Compound  Case  Functional  Remark  Result
gas-phase reaction Hf(CH3O)(MeCp)2(CH3) → Hf(HCHO)(MeCp)2 + CH4  -  PBE0-D3(BJ)  not checked against measurements  ΔH_rxn at 298 K 101.1 kJ mol⁻¹; entropy of reaction at 298 K and 1 bar 115 J/(mol K)
gas-phase reaction SiF3(OiPr) → SiHF3 + Me2CO  -  PBE0-D3(BJ)  not checked against measurements  heat of reaction at 298 K (ΔH, negative if exothermic) 165.2 kJ mol⁻¹; entropy of reaction at 298 K and 1 bar 167 J/(mol K)
gas-phase reaction Zn(C2H5)I → ZnI + C2H5  -  r2SCAN-D4//PBE0-D3(BJ)  not checked against measurements  ΔH_rxn at 298 K 253.2 kJ mol⁻¹
exchange reaction Ta(CH₃)₃Cl₂(g) + Si₂H₆(g) → TaH(CH₃)₂Cl₂(g) + CH₃SiH₂SiH₃(g)  -  r2SCAN-D4//ωB97X-D3(BJ)  not checked against measurements  heat of reaction ΔH at 298 K -1.2 kJ mol⁻¹
gas-phase reaction H2O + cyclo[NHSiH2NHSiH2] → NH2SiH2NHSiH2OH  second reactant: a molecular model of a silazane ring of two Si; surface modeled: silicon nitride  r2SCAN-D4//ωB97X-D3(BJ)  not checked against measurements; a structure keeps a stray imaginary mode  heat of reaction ΔH at 298 K -139.0 kJ mol⁻¹
gas-phase reaction WCp2H2 + HF → WCpH2F + CpH  -  r2SCAN-D4//PBE0-D3(BJ)  not checked against measurements  heat of reaction at 298 K (ΔH, negative if exothermic) 105.2 kJ mol⁻¹
the gas-phase reaction ZnH(nPr) → Zn + C3H8  -  CCSD(T)//PBE0-D3(BJ)  not checked against measurements  heat of reaction at 298 K (ΔH, negative if exothermic) -32.0 kJ mol⁻¹
gas-phase silyl group transfer between RuCl₂(CO)₃ and Si₂H₆ producing Ru(SiH₃)Cl(CO)₃ and SiH₃Cl  -  r2SCAN-D4//ωB97X-D3(BJ)  not checked against measurements  heat of reaction ΔH at 298 K -108.7 kJ mol⁻¹
gas-phase reaction B(OtBu)3 + H2S → B(OtBu)2(SH) + tBuOH  -  CCSD(T)//PBE0-D3(BJ)  not checked against measurements  heat of reaction at 298 K (ΔH, negative if exothermic) 69.7 kJ mol⁻¹
the gas-phase reaction WCl5 + HOSiH2OSiH2OH → W(OSiH2OSiH2OH)Cl4 + HCl  second reactant: a molecular model of a pair of neighbouring silanols; surface modeled: silica  PW6B95-D3(BJ)//ωB97X-D3(BJ)  not checked against measurements; the new group bends back onto the metal, which a surface may not allow; strong spin-orbit coupling is left out  heat of reaction ΔH at 298 K -84.2 kJ mol⁻¹
gas-phase activation of HCl by Ir(acac)(CO)₂ to give the oxidative-addition product IrH(acac)Cl(CO)₂  acac: acetylacetonate  ωB97M-V//ωB97X-D3(BJ)  this method missed its lab check on transition metals' reaction enthalpies  heat of reaction ΔH at 298 K -44.0 kJ mol⁻¹; ΔG_r at 1 bar and 100 °C 8.4 kJ mol⁻¹; ΔG_r at 1 bar and 200 °C 22.9 kJ mol⁻¹; ΔG_r at 1 bar and 300 °C 37.3 kJ mol⁻¹; ΔG_r at 1 bar and 400 °C 51.7 kJ mol⁻¹
gas-phase reaction Al(CH3CH(CH3)O)(C2H5)2 → AlH(CH3CH(CH3)O)(C2H5) + C2H4  -  RPBE//PBE0-D3(BJ)  the same calculation in ωB97M-V missed its lab check  ΔH_rxn at 298 K 96.4 kJ mol⁻¹
bimolecular oxidative-addition reaction between RhCl(PF₃)₂(g) and SiH₂Cl₂(g) producing Rh(SiH₂Cl)Cl₂(PF₃)₂(g)  -  r2SCAN-D4//ωB97X-D3(BJ)  the same calculation in ωB97M-V missed its lab check on transition metals' reaction enthalpies; a species has a lower, rearranged form  heat of reaction ΔH at 298 K -59.3 kJ mol⁻¹
gas-phase reaction SeH(NEtMe) → SeH(NHMe) + C2H4  -  ωB97M-V//PBE0-D3(BJ)  not checked against measurements  heat of reaction at 298 K (ΔH, negative if exothermic) 85.5 kJ mol⁻¹; Gibbs free energy of reaction at 298 K and 1 bar 37 kJ mol⁻¹; Gibbs free energy of reaction at 500 K and 1 bar 4 kJ mol⁻¹; Gibbs free energy of reaction at 700 K and 1 bar -29 kJ mol⁻¹
the gas-phase reaction Al(CH3O)Cl2 → Al(HCHO)Cl + HCl  -  CCSD(T)//PBE0-D3(BJ)  not checked against measurements  ΔH_rxn at 298 K 376.7 kJ mol⁻¹
gas-phase protolysis Al(CH3CH(CH3)O)(CH3)2 + HCOOH → Al(HCOO)(CH3)2 + CH3CH(CH3)OH  -  PW6B95-D3(BJ)//ωB97X-D3(BJ)  -  heat of reaction ΔH at 298 K -68.5 kJ mol⁻¹